Calculated properties

Formula  Space group  Functional  Result
NbMn2Pt9  P4/mmm  r2SCAN meta-GGA  size of the spin moment per manganese atom with spin-orbit interaction included 4.14 Bohr magnetons; total spin moment M_spin with spin–orbit coupling (SOC) 9.90 μB per formula unit
KBa2NpO5  Immm  r2SCAN meta-GGA  size of the spin moment per neptunium atom with spin-orbit interaction included 1.70 Bohr magnetons
K3NpO4  P2/c  r2SCAN meta-GGA  size of the spin moment per neptunium atom with spin-orbit interaction included 1.65 Bohr magnetons; total spin moment M_spin with spin–orbit coupling (SOC) 1.88 μB per formula unit
HfFe6Ge4Si2  P6/mmm  r2SCAN meta-GGA  size of the spin moment per iron atom with spin-orbit interaction included 2.44 Bohr magnetons
NaAg2NpCl8  P-1  r²SCAN+rVV10  size of the spin moment per silver atom with spin-orbit interaction included 0.18 Bohr magnetons; size of the spin moment per neptunium atom with spin-orbit interaction included 2.60 Bohr magnetons; total spin moment M_spin with spin–orbit coupling (SOC) 1.89 μB per formula unit
Co2IrPt3  Cmmm  r2SCAN meta-GGA  size of the spin moment per cobalt atom with spin-orbit interaction included 2.21 Bohr magnetons; size of the spin moment per iridium atom with spin-orbit interaction included 0.56 Bohr magnetons; size of the spin moment per platinum atom with spin-orbit interaction included 0.36 Bohr magnetons; total spin moment M_spin with spin–orbit coupling (SOC) 5.78 μB per formula unit
K3Y2NpS6  C2/m  r²SCAN+rVV10  size of the spin moment per neptunium atom with spin-orbit interaction included 3.48 Bohr magnetons
RbPuBrCl3  C2/m  r²SCAN+U  size of the spin moment per plutonium atom with spin-orbit interaction included 4.54 Bohr magnetons; total spin moment M_spin with spin–orbit coupling (SOC) 4.85 μB per formula unit
TlTiSnCl6  C2/c  r²SCAN+U+rVV10  size of the spin moment per titanium atom with spin-orbit interaction included 0.83 Bohr magnetons; total spin moment M_spin with spin–orbit coupling (SOC) 1.00 μB per formula unit
Ta5VSn2  P-4m2  r2SCAN meta-GGA  size of the spin moment per vanadium atom with spin-orbit interaction included 1.32 Bohr magnetons
Sr2PdPuO6  R-3  r²SCAN+U  size of the spin moment per plutonium atom with spin-orbit interaction included 3.24 Bohr magnetons; total spin moment M_spin with spin–orbit coupling (SOC) 3.83 μB per formula unit
Li3AmTe3  R-3  r²SCAN+rVV10  size of the spin moment per americium atom with spin-orbit interaction included 6.01 Bohr magnetons; total spin moment M_spin with spin–orbit coupling (SOC) 5.91 μB per formula unit